DFT results

PET-OMat-S+D3(BJ) (machine-learned potential) gives trigonal Cd5 Se4 Te2 Zn1 (space group P3m1) a formation energy of -0.47 eV/atom.
rev-vdW-DF2 gives monoclinic Br4 Cu1 In1 (space group C2/m) a formation energy of -0.82 eV/atom.
SG4 gives monoclinic Ir3 Nb4 Pt1 (space group P2/m) a formation energy of -0.58 eV/atom.
hybrid DFT (HSE06) predicts that tetragonal Ag1 Co2 (space group I4/mmm) (remark: doubtful: it includes the strain energy of another functional's geometry) has a formation energy of 0.23 eV/atom.
DFT (LDA) predicts that tetragonal Ir2 Nb3 (space group P4/mmm) (remark: doubtful: it includes the strain energy of another functional's geometry) has a formation energy of -0.38 eV/atom.
MACE-MPA-0 (machine-learned potential) gives orthorhombic Co4 Cu3 Ru1 (space group Pmmm) a formation energy of 0.21 eV/atom.
WC predicts that monoclinic F3 In2 (space group C2/m) (remark: doubtful: it includes the strain energy of another functional's geometry) has a formation energy of -1.97 eV/atom.
OFR2 gives rhombohedral Al3 Co1 W2 (space group R-3m) (remark: doubtful: it includes the strain energy of another functional's geometry) a formation energy of -0.25 eV/atom.
hybrid DFT (HSE06) predicts that trigonal Lu1 Mg1 Ni2 P2 (space group P-3m1) has a formation energy of -0.98 eV/atom.
OFR2 gives tetragonal Ag1 Au1 Y1 (space group I4mm) (remark: doubtful: it includes the strain energy of another functional's geometry) a formation energy of -0.64 eV/atom.
DFT (r2SCAN) predicts that tetragonal As4 Be1 Cd1 Si2 (space group I-4) has a formation energy of -0.21 eV/atom.
DFT (PBEsol) predicts that rhombohedral Cd2 Pb3 Te5 (space group R-3m) has a formation energy of -0.32 eV/atom.
DFT (r2SCAN) gives L12 NbRu3 (space group Pm-3m) a formation energy of -0.15 eV/atom.
PET-OMat-S (machine-learned potential) gives monoclinic Nb2 Pt1 S6 (space group C2/m) (remark: doubtful: it includes the strain energy of another functional's geometry) a formation energy of -0.72 eV/atom.
DFT (r2SCAN) gives trigonal Ga3 N1 P2 (space group P3m1) a formation energy of -0.33 eV/atom.
MACE-MPA-0 (machine-learned potential) predicts that tetragonal Co1 Ga3 Ni12 (space group P4/mmm) has a formation energy of -0.21 eV/atom.